Calculated properties

Within r²SCAN, Ti7Pd9Sb9 [C2] is found to have a spin polarization of the current (negative for minority spin) of 0.00 %, a smallest unscreened plasma frequency for any polarisation direction of 0.68 eV, a largest principal value of the plasma frequency tensor of 1.19 eV, a resistivity–mean free path product of 77.6 10⁻¹⁶ Ω m², a resistivity × electron MFP, best axis of 48.7 10⁻¹⁶ Ω m² and a ρ0λ along the worst transport axis of 132.3 10⁻¹⁶ Ω m².
Hf2TlC [P63/mmc] was studied in r²SCAN, where its spin polarization of the current (negative for minority spin) equals 0.00 %, its smallest unscreened plasma frequency for any polarisation direction equals 1.85 eV, its largest principal value of the plasma frequency tensor equals 4.96 eV, its resistivity–mean free path product equals 21.1 10⁻¹⁶ Ω m², its resistivity × electron MFP, best axis equals 15.4 10⁻¹⁶ Ω m² and its ρ0λ along the worst transport axis equals 82.2 10⁻¹⁶ Ω m².
Within r²SCAN, Zr5Cl4 [P-3m1] is found to have a spin polarization of the current (negative for minority spin) of 0.00 %, a smallest unscreened plasma frequency for any polarisation direction of 0.00 eV, a largest principal value of the plasma frequency tensor of 2.63 eV, a resistivity–mean free path product of 37.5 10⁻¹⁶ Ω m², a resistivity × electron MFP, best axis of 25.0 10⁻¹⁶ Ω m² and a root-mean-square band velocity at EF of 3.27 10⁵ m/s.
AlGe3O8 [Cmmm] was studied in r2SCAN+rVV10, where its spin polarization of the current (negative for minority spin) equals 0.00 %, its root-mean-square band velocity at EF equals 1.98 10⁵ m/s, its smallest unscreened plasma frequency for any polarisation direction equals 1.37 eV, its resistivity–mean free path product equals 31.4 10⁻¹⁶ Ω m², its resistivity × electron MFP, best axis equals 25.7 10⁻¹⁶ Ω m² and its ρ0λ along the worst transport axis equals 55.4 10⁻¹⁶ Ω m².
TaMo [Cmmm] was studied in r²SCAN, where its spin polarization of the current (negative for minority spin) equals 0.00 %, its smallest unscreened plasma frequency for any polarisation direction equals 5.85 eV, its largest principal value of the plasma frequency tensor equals 7.23 eV, its resistivity–mean free path product equals 8.5 10⁻¹⁶ Ω m², its resistivity × electron MFP, best axis equals 7.2 10⁻¹⁶ Ω m² and its ρ0λ along the worst transport axis equals 11.0 10⁻¹⁶ Ω m².
Within r²SCAN, ScHf2TaC4 [R-3m] is found to have a spin polarization of the current (negative for minority spin) of 0.00 %, a smallest unscreened plasma frequency for any polarisation direction of 3.24 eV, a largest principal value of the plasma frequency tensor of 3.62 eV, a resistivity–mean free path product of 25.7 10⁻¹⁶ Ω m², a resistivity × electron MFP, best axis of 23.4 10⁻¹⁶ Ω m² and a ρ0λ along the worst transport axis of 32.2 10⁻¹⁶ Ω m².
Within r²SCAN, CsCo2P2 [I4/mmm] is found to have a spin polarization of the current (negative for minority spin) of 0.00 %, a smallest unscreened plasma frequency for any polarisation direction of 0.92 eV, a largest principal value of the plasma frequency tensor of 3.80 eV, a resistivity–mean free path product of 23.2 10⁻¹⁶ Ω m², a resistivity × electron MFP, best axis of 15.9 10⁻¹⁶ Ω m² and a ρ0λ along the worst transport axis of 290.8 10⁻¹⁶ Ω m².
Within r²SCAN, InNb2O6 [P4_2/mnm] is found to have a spin polarization of the current (negative for minority spin) of -19 %, a smallest unscreened plasma frequency for any polarisation direction of 0.29 eV, a largest principal value of the plasma frequency tensor of 0.42 eV, a resistivity–mean free path product of 587.7 10⁻¹⁶ Ω m², a resistivity × electron MFP, best axis of 446.5 10⁻¹⁶ Ω m² and a ρ0λ along the worst transport axis of 697.9 10⁻¹⁶ Ω m².
Within r2SCAN+rVV10, GeClF2 [I4/mcm] is found to have a spin polarization of the current (negative for minority spin) of 0.00 %, a root-mean-square band velocity at EF of 9.37 10⁵ m/s, a smallest unscreened plasma frequency for any polarisation direction of 2.73 eV, a resistivity–mean free path product of 27.3 10⁻¹⁶ Ω m², a resistivity × electron MFP, best axis of 13.7 10⁻¹⁶ Ω m² and a ρ0λ along the worst transport axis of 54.5 10⁻¹⁶ Ω m².
Within r²SCAN, Au3Sn4 [R-3m] is found to have a spin polarization of the current (negative for minority spin) of 0.00 %, a smallest unscreened plasma frequency for any polarisation direction of 5.37 eV, a largest principal value of the plasma frequency tensor of 6.61 eV, a resistivity–mean free path product of 13.8 10⁻¹⁶ Ω m², a resistivity × electron MFP, best axis of 12.3 10⁻¹⁶ Ω m² and a ρ0λ along the worst transport axis of 18.2 10⁻¹⁶ Ω m².
Within r²SCAN, hafnium monosulfide [P6_3/mmc] is found to have a spin polarization of the current (negative for minority spin) of 0.00 %, a smallest unscreened plasma frequency for any polarisation direction of 0.82 eV, a largest principal value of the plasma frequency tensor of 1.06 eV, a resistivity–mean free path product of 152.3 10⁻¹⁶ Ω m², a resistivity × electron MFP, best axis of 138.3 10⁻¹⁶ Ω m² and a ρ0λ along the worst transport axis of 191.1 10⁻¹⁶ Ω m².
Within r²SCAN, Te4I [R-3m] is found to have a spin polarization of the current (negative for minority spin) of 0.00 %, a smallest unscreened plasma frequency for any polarisation direction of 5.36 eV, a largest principal value of the plasma frequency tensor of 7.24 eV, a resistivity–mean free path product of 11.1 10⁻¹⁶ Ω m², a resistivity × electron MFP, best axis of 9.7 10⁻¹⁶ Ω m² and a ρ0λ along the worst transport axis of 15.4 10⁻¹⁶ Ω m².